A neutral S vacancy (site 1 of 2) in Hf3S5Te (P31m) (27-atom cell, from the pure elements) was studied in DFT (LDA) (remark: doubtful: it includes the strain energy of another functional's geometry), where its formation energy E_f equals 3.73 eV.
Within DFT-r2SCAN, a neutral B-on-As antisite in Ta3B2As (P63/mmc) (36-atom cell, from the pure elements) is found to have a formation energy E_f of 1.73 eV.
A neutral Ge vacancy (VGe) (next to 1 Si and 3 Sn) in Si₇Ge₂Sn₅ (Cm) (42-atom simulation cell, with respect to the elemental phases) was studied in MS2 (remark: doubtful: it includes the strain energy of another functional's geometry), where its formation energy E_f equals 1.66 eV.
A neutral Cr vacancy (VCr) in CrAsSe (Pca2₁) (24-atom simulation cell, with respect to the elemental phases) was studied in SevenNet-l3i5 (machine-learned potential), where its formation energy E_f equals 1.82 eV.
A neutral C vacancy (VC) (site 2 of 2) in In₂Zr₈C₃N₃ (P3̄m1) (48-atom simulation cell, with respect to the elemental phases) was studied in r2SCAN+SOC (remark: doubtful: it includes the strain energy of another functional's geometry), where its formation energy E_f equals 2.87 eV.
Within DFT-r2SCAN, a neutral Te vacancy (VTe) (site 1 of 4) in Zn₃MgS₂Te₂ (P3m1) (48-atom simulation cell, with respect to the elemental phases) is found to have a formation energy E_f of 3.27 eV.
A neutral Ga-on-Al antisite (GaAl) (site 2 of 2) in AlGaSb₂ (C222) (24-atom simulation cell, with respect to the elemental phases) was studied in r2SCAN+D4 (remark: doubtful: it includes the strain energy of another functional's geometry), where its formation energy E_f equals 0.06 eV.
A neutral P vacancy (VP) in AsP₃ (R3) (36-atom simulation cell, As-rich chemical potentials) was studied in SCAN+rVV10 (remark: doubtful: it includes the strain energy of another functional's geometry), where its formation energy E_f equals 2.16 eV.
A neutral Hf-on-Ni antisite (HfNi) in Ni₄PtHf (F4̄3m) (24-atom simulation cell, with respect to the elemental phases) was studied in rMS-RPBEl (remark: doubtful: it includes the strain energy of another functional's geometry), where its formation energy E_f equals 0.22 eV.
A neutral Rh-on-Ge antisite (RhGe) in Ga₂Rh₂Ge (P3̄m1) (30-atom simulation cell, with respect to the elemental phases) was studied in DFT-PBEsol, where its formation energy E_f equals 1.59 eV.
A neutral Fr vacancy (VFr) in PbFrCO₃F (P6̄m2) (28-atom simulation cell, with respect to the elemental phases) was studied in r2SCAN+rVV10 (remark: doubtful), where its formation energy E_f equals 5.25 eV.
Within MACE-MPA-0 (machine-learned potential), a neutral Sc-on-Pd antisite (ScPd) in GaAgPd₂Sc₄ (R3̄m) (32-atom simulation cell, with respect to the elemental phases) is found to have a formation energy E_f of 2.00 eV.
A neutral As vacancy (VAs) (next to 4 B) in InB₅P₃As₃ (Cm) (36-atom simulation cell, with respect to the elemental phases) was studied in DFT-r2SCAN, where its formation energy E_f equals 4.15 eV.
A neutral Ge vacancy (VGe) (site 3 of 4) in Ni₄Pt₄Ge₅Si₃ (Cm) (32-atom simulation cell, with respect to the elemental phases) was studied in DFT-r2SCAN, where its formation energy E_f equals 1.03 eV.
A neutral Ga vacancy (VGa) (site 1 of 2) in Al₂Ga₂SrBa (P4mm) (24-atom simulation cell, with respect to the elemental phases) was studied in r2SCAN+SOC, where its formation energy E_f equals 2.25 eV.
A neutral In vacancy (site 2 of 3) in In3Ga2Al3As8 (Cm) (48-atom cell, from the pure elements) was studied in MACE-MPA-0 (machine-learned potential), where its formation energy E_f equals 1.91 eV.